Computed values

| Formula | Space group | Functional | Result |
|---|---|---|---|
| YbGa2 | P6_3/mmc, hexagonal | DFT (r2SCAN) | rms atomic displacement of ytterbium per Cartesian direction at 0 K 0.035 Å; rms atomic displacement of gallium per Cartesian direction at 0 K 0.044 Å |
| CuF3 | R-3c, rhombohedral | DFT (r2SCAN) | rms atomic displacement of copper per Cartesian direction at 0 K 0.036 Å; rms atomic displacement of fluorine per Cartesian direction at 0 K 0.060 Å |
| HfTi3N4 | Cmmm | DFT (r2SCAN) | rms atomic displacement of hafnium per Cartesian direction at 0 K 0.026 Å; rms atomic displacement of titanium per Cartesian direction at 0 K 0.040 Å; rms atomic displacement of nitrogen per Cartesian direction at 0 K 0.049 Å |
| Ca2Ga2O2Se3 | P-3m1, trigonal | r2SCAN+rVV10 | rms atomic displacement of calcium per Cartesian direction at 0 K 0.049 Å; rms atomic displacement of gallium per Cartesian direction at 0 K 0.043 Å; rms atomic displacement of oxygen per Cartesian direction at 0 K 0.062 Å; rms atomic displacement of selenium per Cartesian direction at 0 K 0.042 Å |
| BaCu(TeO3)2 | C2/c, monoclinic | DFT (r2SCAN) | rms atomic displacement of barium per Cartesian direction at 0 K 0.042 Å; rms atomic displacement of copper per Cartesian direction at 0 K 0.045 Å; rms atomic displacement of tellurium per Cartesian direction at 0 K 0.039 Å; rms atomic displacement of oxygen per Cartesian direction at 0 K 0.067 Å |
| antifluorite Rb2O | - | r2SCAN+rVV10 | rms atomic displacement of rubidium per Cartesian direction at 0 K 0.052 Å; rms atomic displacement of oxygen per Cartesian direction at 0 K 0.076 Å |
| Nb3Cl8 | P-3m1 | r2SCAN+rVV10 | rms atomic displacement of niobium per Cartesian direction at 0 K 0.035 Å; rms atomic displacement of chlorine per Cartesian direction at 0 K 0.052 Å |
| Ba2Co2ClF7 | P2_1/m, monoclinic | r2SCAN+U | rms atomic displacement of barium per Cartesian direction at 0 K 0.039 Å; rms atomic displacement of cobalt per Cartesian direction at 0 K 0.043 Å; rms atomic displacement of chlorine per Cartesian direction at 0 K 0.058 Å; rms atomic displacement of fluorine per Cartesian direction at 0 K 0.068 Å |
| BaRhSbO6 | P312, trigonal | DFT (r2SCAN) | rms atomic displacement of barium per Cartesian direction at 0 K 0.040 Å; rms atomic displacement of rhodium per Cartesian direction at 0 K 0.032 Å; rms atomic displacement of antimony per Cartesian direction at 0 K 0.033 Å; rms atomic displacement of oxygen per Cartesian direction at 0 K 0.058 Å |
| Ba2GeO4 | P2_1/m, monoclinic | DFT (r2SCAN) | rms atomic displacement of barium per Cartesian direction at 0 K 0.041 Å; rms atomic displacement of germanium per Cartesian direction at 0 K 0.040 Å; rms atomic displacement of oxygen per Cartesian direction at 0 K 0.067 Å |
| Sr3CaS4 | Cmmm, orthorhombic | r2SCAN+rVV10 | rms atomic displacement of strontium per Cartesian direction at 0 K 0.041 Å; rms atomic displacement of calcium per Cartesian direction at 0 K 0.052 Å; rms atomic displacement of sulfur per Cartesian direction at 0 K 0.053 Å |
| SrB2O4 | P2_1/c, monoclinic | DFT (r2SCAN) | rms atomic displacement of strontium per Cartesian direction at 0 K 0.039 Å; rms atomic displacement of boron per Cartesian direction at 0 K 0.050 Å; rms atomic displacement of oxygen per Cartesian direction at 0 K 0.051 Å |